Simulation summary

According to DFT-HSE06, a C vacancy near the interface of SiO2 on 4H-SiC(1-100) (5.6 Å inside the 4H-SiC as measured from interface 1, site with 4 bonds to Si) (remark: one site in one model; this method missed its lab check) has an A_iso(29Si) of the atom with the highest spin population, q = -1 of -342.3 MHz.